1. KAgBaTe2 (space group I4mm): a learned potential, on a structure that the potential relaxed and DFT didn't volume of the MLFF-optimized structure without DFT optimization 42.01 Å^3/atom, MLFF formation energy E_form of the MLFF-optimised structure without DFT re-optimisation -1.097 eV/atom, MLP-predicted formation energy with respect to competing phases for a structure relaxed by the MLP only, without DFT 175 meV per atom
2. BiZnTaO6 (space group P42nm): a learned potential, on a structure that the potential relaxed and DFT didn't volume of the MLFF-optimized structure without DFT optimization 11.96 Å^3/atom, MLFF formation energy E_form of the MLFF-optimised structure without DFT re-optimisation -1.903 eV/atom, MLP-predicted formation energy with respect to competing phases for a structure relaxed by the MLP only, without DFT 91 meV per atom
3. TiFeB6 (space group Pmmn): a learned potential, on a structure that the potential relaxed and DFT didn't volume of the MLFF-optimized structure without DFT optimization 7.73 Å^3/atom, MLFF formation energy E_form of the MLFF-optimised structure without DFT re-optimisation -0.388 eV/atom, MLP-predicted formation energy with respect to competing phases for a structure relaxed by the MLP only, without DFT 79 meV per atom
4. ScMoNi6 (space group Pmm2): a learned potential, on a structure that the potential relaxed and DFT didn't volume of the MLFF-optimized structure without DFT optimization 12.08 Å^3/atom, MLFF formation energy E_form of the MLFF-optimised structure without DFT re-optimisation -0.227 eV/atom, MLP-predicted formation energy with respect to competing phases for a structure relaxed by the MLP only, without DFT 23 meV per atom
5. La5CSb3 (space group P63/mcm): a learned potential, on a structure that the potential relaxed and DFT didn't volume of the MLFF-optimized structure without DFT optimization 28.64 Å^3/atom, MLFF formation energy E_form of the MLFF-optimised structure without DFT re-optimisation -1.068 eV/atom, MLP-predicted formation energy with respect to competing phases for a structure relaxed by the MLP only, without DFT -6 meV per atom
6. TiCl2F2 (space group I41/a): a learned potential, on a structure that the potential relaxed and DFT didn't volume of the MLFF-optimized structure without DFT optimization 21.12 Å^3/atom, MLFF formation energy E_form of the MLFF-optimised structure without DFT re-optimisation -2.585 eV/atom, MLP-predicted formation energy with respect to competing phases for a structure relaxed by the MLP only, without DFT 15 meV per atom
7. IrPdInSn (space group Cmcm): a learned potential, on a structure that the potential relaxed and DFT didn't volume of the MLFF-optimized structure without DFT optimization 17.67 Å^3/atom, MLFF formation energy E_form of the MLFF-optimised structure without DFT re-optimisation -0.351 eV/atom, MLP-predicted formation energy with respect to competing phases for a structure relaxed by the MLP only, without DFT 99 meV per atom
8. Ti4N5 (space group I4/m): a learned potential, on a structure that the potential relaxed and DFT didn't volume of the MLFF-optimized structure without DFT optimization 10.06 Å^3/atom, MLFF formation energy E_form of the MLFF-optimised structure without DFT re-optimisation -1.518 eV/atom, MLP-predicted formation energy with respect to competing phases for a structure relaxed by the MLP only, without DFT 87 meV per atom
9. NbV3O10 (space group P21): a learned potential, on a structure that the potential relaxed and DFT didn't volume of the MLFF-optimized structure without DFT optimization 15.26 Å^3/atom, MLFF formation energy E_form of the MLFF-optimised structure without DFT re-optimisation -2.410 eV/atom, MLP-predicted formation energy with respect to competing phases for a structure relaxed by the MLP only, without DFT 50 meV per atom
10. BaTb2Ir3Pt3 (space group P-3m1): a learned potential, on a structure that the potential relaxed and DFT didn't volume of the MLFF-optimized structure without DFT optimization 18.70 Å^3/atom, MLFF formation energy E_form of the MLFF-optimised structure without DFT re-optimisation -0.797 eV/atom, MLP-predicted formation energy with respect to competing phases for a structure relaxed by the MLP only, without DFT 54 meV per atom
11. KTl3C2 (space group Immm): a learned potential, on a structure that the potential relaxed and DFT didn't volume of the MLFF-optimized structure without DFT optimization 23.76 Å^3/atom, MLFF formation energy E_form of the MLFF-optimised structure without DFT re-optimisation -0.045 eV/atom, MLP-predicted formation energy with respect to competing phases for a structure relaxed by the MLP only, without DFT 33 meV per atom
12. Mn4IrB5 (space group Cmcm): a learned potential, on a structure that the potential relaxed and DFT didn't volume of the MLFF-optimized structure without DFT optimization 8.78 Å^3/atom, MLFF formation energy E_form of the MLFF-optimised structure without DFT re-optimisation -0.312 eV/atom, MLP-predicted formation energy with respect to competing phases for a structure relaxed by the MLP only, without DFT 71 meV per atom
13. W9C8O2 (space group R-3m): a learned potential, on a structure that the potential relaxed and DFT didn't volume of the MLFF-optimized structure without DFT optimization 10.46 Å^3/atom, MLFF formation energy E_form of the MLFF-optimised structure without DFT re-optimisation -0.468 eV/atom, MLP-predicted formation energy with respect to competing phases for a structure relaxed by the MLP only, without DFT 17 meV per atom
14. Ca3LaC6 (space group P3m1): a learned potential, on a structure that the potential relaxed and DFT didn't volume of the MLFF-optimized structure without DFT optimization 22.11 Å^3/atom, MLFF formation energy E_form of the MLFF-optimised structure without DFT re-optimisation -0.030 eV/atom, MLP-predicted formation energy with respect to competing phases for a structure relaxed by the MLP only, without DFT 223 meV per atom
15. Sr2Cu2BN3 (space group P4/mmm): a learned potential, on a structure that the potential relaxed and DFT didn't volume of the MLFF-optimized structure without DFT optimization 16.15 Å^3/atom, MLFF formation energy E_form of the MLFF-optimised structure without DFT re-optimisation -0.700 eV/atom, MLP-predicted formation energy with respect to competing phases for a structure relaxed by the MLP only, without DFT 74 meV per atom
16. Ba2Sc2O5 (space group Cmcm): a learned potential, on a structure that the potential relaxed and DFT didn't volume of the MLFF-optimized structure without DFT optimization 16.12 Å^3/atom, MLFF formation energy E_form of the MLFF-optimised structure without DFT re-optimisation -3.488 eV/atom, MLP-predicted formation energy with respect to competing phases for a structure relaxed by the MLP only, without DFT 60 meV per atom
17. Ta2WC3 (space group P63/mmc): a learned potential, on a structure that the potential relaxed and DFT didn't volume of the MLFF-optimized structure without DFT optimization 10.72 Å^3/atom, MLFF formation energy E_form of the MLFF-optimised structure without DFT re-optimisation -0.448 eV/atom, MLP-predicted formation energy with respect to competing phases for a structure relaxed by the MLP only, without DFT 106 meV per atom
18. Sr7Cu24HgO32 (space group Pmmm): a learned potential, on a structure that the potential relaxed and DFT didn't volume of the MLFF-optimized structure without DFT optimization 12.93 Å^3/atom, MLFF formation energy E_form of the MLFF-optimised structure without DFT re-optimisation -1.244 eV/atom, MLP-predicted formation energy with respect to competing phases for a structure relaxed by the MLP only, without DFT 47 meV per atom
19. ZnIF (space group Pbcm): a learned potential, on a structure that the potential relaxed and DFT didn't volume of the MLFF-optimized structure without DFT optimization 25.99 Å^3/atom, MLFF formation energy E_form of the MLFF-optimised structure without DFT re-optimisation -1.544 eV/atom, MLP-predicted formation energy with respect to competing phases for a structure relaxed by the MLP only, without DFT 157 meV per atom
20. Li2Ni3O6 (space group C2): a learned potential, on a structure that the potential relaxed and DFT didn't volume of the MLFF-optimized structure without DFT optimization 8.65 Å^3/atom, MLFF formation energy E_form of the MLFF-optimised structure without DFT re-optimisation -1.343 eV/atom, MLP-predicted formation energy with respect to competing phases for a structure relaxed by the MLP only, without DFT 66 meV per atom
21. BaPd7 (space group P63/mmc): a learned potential, on a structure that the potential relaxed and DFT didn't volume of the MLFF-optimized structure without DFT optimization 16.61 Å^3/atom, MLFF formation energy E_form of the MLFF-optimised structure without DFT re-optimisation -0.083 eV/atom, MLP-predicted formation energy with respect to competing phases for a structure relaxed by the MLP only, without DFT 183 meV per atom
22. CsTi9N12 (space group C2/m): a learned potential, on a structure that the potential relaxed and DFT didn't volume of the MLFF-optimized structure without DFT optimization 13.02 Å^3/atom, MLFF formation energy E_form of the MLFF-optimised structure without DFT re-optimisation -1.382 eV/atom, MLP-predicted formation energy with respect to competing phases for a structure relaxed by the MLP only, without DFT 104 meV per atom
23. TaNbNi6 (space group P-6m2): a learned potential, on a structure that the potential relaxed and DFT didn't volume of the MLFF-optimized structure without DFT optimization 12.07 Å^3/atom, MLFF formation energy E_form of the MLFF-optimised structure without DFT re-optimisation -0.299 eV/atom, MLP-predicted formation energy with respect to competing phases for a structure relaxed by the MLP only, without DFT 12 meV per atom
24. Ag7GdFeV7O8F32 (space group P1): a learned potential, on a structure that the potential relaxed and DFT didn't volume of the MLFF-optimized structure without DFT optimization 12.76 Å^3/atom, MLFF formation energy E_form of the MLFF-optimised structure without DFT re-optimisation -2.392 eV/atom, MLP-predicted formation energy with respect to competing phases for a structure relaxed by the MLP only, without DFT 43 meV per atom
25. Li11NiO24 (space group C2/m): a learned potential, on a structure that the potential relaxed and DFT didn't volume of the MLFF-optimized structure without DFT optimization 8.74 Å^3/atom, MLFF formation energy E_form of the MLFF-optimised structure without DFT re-optimisation -0.982 eV/atom, MLP-predicted formation energy with respect to competing phases for a structure relaxed by the MLP only, without DFT 139 meV per atom
26. TiNbNi6 (space group Fm-3m): a learned potential, on a structure that the potential relaxed and DFT didn't volume of the MLFF-optimized structure without DFT optimization 11.86 Å^3/atom, MLFF formation energy E_form of the MLFF-optimised structure without DFT re-optimisation -0.284 eV/atom, MLP-predicted formation energy with respect to competing phases for a structure relaxed by the MLP only, without DFT 81 meV per atom
27. MnPd6Bi (space group R-3m): a learned potential, on a structure that the potential relaxed and DFT didn't volume of the MLFF-optimized structure without DFT optimization 15.58 Å^3/atom, MLFF formation energy E_form of the MLFF-optimised structure without DFT re-optimisation -0.323 eV/atom, MLP-predicted formation energy with respect to competing phases for a structure relaxed by the MLP only, without DFT 2 meV per atom
28. Tl2SbF7 (space group P-1): a learned potential, on a structure that the potential relaxed and DFT didn't volume of the MLFF-optimized structure without DFT optimization 17.86 Å^3/atom, MLFF formation energy E_form of the MLFF-optimised structure without DFT re-optimisation -2.252 eV/atom, MLP-predicted formation energy with respect to competing phases for a structure relaxed by the MLP only, without DFT 1 meV per atom
29. Zr4C2ONH (space group R3m): a learned potential, on a structure that the potential relaxed and DFT didn't volume of the MLFF-optimized structure without DFT optimization 11.75 Å^3/atom, MLFF formation energy E_form of the MLFF-optimised structure without DFT re-optimisation -1.616 eV/atom, MLP-predicted formation energy with respect to competing phases for a structure relaxed by the MLP only, without DFT 68 meV per atom
30. Sr2WO6 (space group P21/c): a learned potential, on a structure that the potential relaxed and DFT didn't volume of the MLFF-optimized structure without DFT optimization 15.42 Å^3/atom, MLFF formation energy E_form of the MLFF-optimised structure without DFT re-optimisation -2.579 eV/atom, MLP-predicted formation energy with respect to competing phases for a structure relaxed by the MLP only, without DFT 81 meV per atom
31. Lu2Hf2O7 (lutetium hafnate) (space group Cm): a learned potential, on a structure that the potential relaxed and DFT didn't volume of the MLFF-optimized structure without DFT optimization 12.25 Å^3/atom, MLFF formation energy E_form of the MLFF-optimised structure without DFT re-optimisation -3.937 eV/atom, MLP-predicted formation energy with respect to competing phases for a structure relaxed by the MLP only, without DFT 38 meV per atom
32. Pd2Se (space group I4/mmm): a learned potential, on a structure that the potential relaxed and DFT didn't volume of the MLFF-optimized structure without DFT optimization 19.12 Å^3/atom, MLFF formation energy E_form of the MLFF-optimised structure without DFT re-optimisation 0.046 eV/atom, MLP-predicted formation energy with respect to competing phases for a structure relaxed by the MLP only, without DFT 343 meV per atom